When N substituting for O adjacent to N substituting for O in rutile GeO2 in P4_2/mnm, no. 136 (charge -1, spin 1/2, about C1 symmetry, nucleus: Ge with 5 O at 1.87 to 1.93 Å and 1 N at 1.90 Å, 1.9 Å from the atom with the most spin) is calculated with r2SCAN on HSE06 geometries, the quadrupole coupling eQVzz/h of ⁷³Ge is 33.0 MHz and the net spin on the atom (in its Voronoi cell) is -0.007 electrons.